Formula & Symmetry & System & Theory & Remark & Result & experiment \\
\hline
tetragonal ZnMgS$_2$ & P-4m2 & -0.75% (001) biaxial strain & DD-r²SCANH & - & calculated band-gap energy 4.59 eV & - \\
MgZnPbSnTe4 & P2/m & - & BEEF-vdW & doubtful: it includes the strain energy of another functional's geometry & E$_f$ -0.38 eV per atom & - \\
Pb3Cd3S2Se4 & P-3m1 & - & r2SCAN & without LO-TO splitting & highest phonon wavenumber at q = 0 (without LO–TO splitting) 242 1/cm & - \\
tetragonal Cd$_3$Ir$_4$Si & I4/mmm & - & PBEsol & - & bulk modulus B$_0$ 207 GPa & - \\
monoclinic Tl$_2$LaAcTe$_3$Se & C2/m & +1% (001) biaxial strain & HSE06 & - & m$_e$* 0.66 m₀ & - \\
Cs2BiSbO4 & C2 & - & evGW0@PBEsol & - & calculated lowest direct bandgap 3.868 eV & - \\
G-phase Al$_{12}$Mn & - & -0.75% axial strain in the [111] direction & r2SCAN & - & electronic density of states near the Fermi level (within about 0.4 eV) 0.265 states/eV per atom; energy relative to the unstrained structure 0.503 meV atom⁻¹; uniaxial stress σ (positive in tension) -1.423 GPa & - \\
L12 Ni$_3$Pt & - & ferromagnetic order & BLYP+SOC & - & net magnetization 0.49 μB/atom & Ni3Pt (Cu3Au type (L1_2), ordered, Pm-3m): saturation moment per atom 0.38 μB (annealed, ordered; extrapolated to 0 K) \\